Computed values

Within r²SCAN+rVV10, WSSe bilayer on the AbA BcB-to-AbA CaC sliding path, upper layer S-W-Se and lower layer Se-W-S (bottom to top) (under a vertical pressure of 1 GPa, sites lettered from the bottom, anions in capitals) (remark: this method missed its lab check) is found to have a width of a shear domain wall (Frenkel-Kontorova model) of 3.68 nm.